{"formula": "Pb3Se2S", "sg": "Pnma, orthorhombic", "xc": "r2SCAN+rVV10", "net magnetic moment [μB per atom]": 0.00}